DFT results

At the HSEsol level, a hexagonal MgB2(10-11) slab (8.5 Å thick) shows a density of states N(E) averaged over approximately EF ± 0.2 eV of 0.199 states/eV per atom.
According to MGGAC, a hexagonal ZrNiGe(11-20) slab in P6_3mc (8.1 Å thick) has a density of states N(E) averaged over approximately EF ± 0.2 eV of 0.477 states/eV per atom.
At the r2SCAN+SOC level, monoclinic Pd7In3 in C2/m shows a density of states N(E) averaged over approximately EF ± 0.2 eV of 0.279 states/eV per atom.
At the LDA level, tetragonal Y3Te2Se in I4/mmm shows a density of states N(E) averaged over approximately EF ± 0.2 eV of 0.518 states/eV per atom.